Calculated properties

Task: estimate the DFT (PBEsol) result for ScAl3N4 (P3m1).
Answer: unit cell dimension a 3.200 Å and c-axis length 10.24 Å

Task: estimate the PW91 result for Nb$_2$O$_5$(010) (Pmmn, No. 59) (6.4 Å thick) (remark: doubtful: it includes the strain energy of another functional's geometry).
Answer: γ$_{surf}$ 0.64 J/m^2

Q: What does DFT (LDA) give for a sheet of W2S3Te (Pmn21) (3 layers) (remark: doubtful)?
A: The VBM depth below vacuum is 5.89 eV.

Task: estimate the DFT (PBE) result for the (11-20) surface of Hg2Zn2S3Se (P3m1) (8.2 Å film).
Answer: calculated E$_g$^dir 1.290 eV